## (11-20) hexagonal TiAuAl surface (P6_3/mmc), 6.6 Å thick film
PBEsol+DMFT results
largest lasting moment of a d shell in the paramagnet: 0.501 μB
largest instantaneous moment of a d shell: 1.735 μB
mass enhancement of the quasiparticles: 1.375

## AuCoO2 (R-3m), neutral Co vacancy, 28-atom cell
PBEsol+DMFT results
largest lasting moment of a d shell in the paramagnet: 0.107 μB
largest instantaneous moment of a d shell: 1.115 μB

## WPt2Ni, (100) film, about 10 Å thick ({110} on the underlying tetragonal axes), with Co for the outermost Ni
PBEsol+DMFT results
largest lasting moment of a d shell in the paramagnet: 0.761 μB
largest instantaneous moment of a d shell: 1.609 μB
mass enhancement of the quasiparticles: 1.481

## tetragonal Co2PtPd (P4/nmm)
PBEsol+DMFT results
largest lasting moment of a d shell in the paramagnet: 1.549 μB
largest instantaneous moment of a d shell: 1.871 μB
mass enhancement of the quasiparticles: 3.404

## rhombohedral Hf2VS6 (R-3), sheet, 2-layer slab
PBEsol+DMFT results
largest lasting moment of a d shell in the paramagnet: 1.081 μB
largest instantaneous moment of a d shell: 1.907 μB
mass enhancement of the quasiparticles: 2.023

## monoclinic Ta4Mo3 (C2/m)
PBEsol+DMFT results
largest lasting moment of a d shell in the paramagnet: 0.058 μB
largest instantaneous moment of a d shell: 1.725 μB
mass enhancement of the quasiparticles: 1.036

## monoclinic Mo2V2Se7Te (Cm)
PBEsol+DMFT results
largest lasting moment of a d shell in the paramagnet: 0.709 μB
largest instantaneous moment of a d shell: 1.948 μB

## monoclinic CrHfCN (Cm)
PBEsol+DMFT results
largest lasting moment of a d shell in the paramagnet: 2.624 μB
largest instantaneous moment of a d shell: 2.965 μB